DFT results

| compound | symmetry | case | functional | surface energy [J/m^2] |
|---|---|---|---|---|
| CaGaP | Pnma | (210) surface | r2SCAN meta-GGA | 0.8 |
| Na-In-Ga compound NaIn2Ga | P4/mmm, no. 123 | (110) face | r2SCAN+rVV10 | 0.6 |
| manganese zirconium selenide MnZr2Se4 | C2/m, no. 12 | (31-1) face | r2SCAN meta-GGA | 0.6 |
| ScZn12 | I4/mmm | (321) surface | r2SCAN meta-GGA | 1.2 |
| Ta5W11 | Pm | (101) surface | r2SCAN meta-GGA | 3.3 |
| Fe-Pb compound Fe13Pb2 | P-1, no. 2 | (1-21) face | r2SCAN meta-GGA | 1.5 |
| Sm2MgPtO6 | P21/c | (010) surface | r2SCAN meta-GGA | 1.8 |
| La4Ga6O15 | Ima2 | (210) surface | r2SCAN meta-GGA | 1.2 |
| sodium lanthanum tantalum oxide NaLa2TaO6 | P21/c, no. 14 | (11-3) face | r2SCAN meta-GGA | 1.0 |
| Y4Ga2O9 | P21/c | (11-1) surface | r2SCAN meta-GGA | 1.2 |
| GaLaGeH | P3m1, no. 156 | (11-22) face | r2SCAN+rVV10 | 0.8 |
| tantalum silicide Ta3Si2 | P4/mbm, no. 127 | (211) face | r2SCAN+rVV10 | 2.4 |
| K2RuCl6 | C2/m | (100) surface | r2SCAN meta-GGA | 0.1 |
| BaCa2RhO5 | Immm | (101) surface | r2SCAN meta-GGA | 1.2 |
| strontium palladium antimonide SrPd4Sb2 | P42/mnm, no. 136 | (201) face | r2SCAN meta-GGA | 0.9 |
| La-Fe-Tl compound La6FeTl2 | C2/m, no. 12 | (001) face, spin polarization neglected | r2SCAN+rVV10 | 0.8 |